With r²SCAN+rVV10, we obtain for the (010) surface of CaPtGa4 (Cmcm) a surface formation energy of 1.23 J/m2.